formula; symmetry; system; functional; density of states within about 0.4 eV of the Fermi level [states/eV per atom]
barium scandium tantalum oxide (Ba₃ScTa₂O₉); P3̄m1; neutral Ba_{Ta}, calculated in a cell of 30 atoms; HSE06; 0.136
La-Ir-Ga compound La₃Ir₃Ga₂; P2₁/m; neutral Ga_{Ir} (8-fold site), calculated in a cell of 32 atoms; vdW-DF-C09; 0.672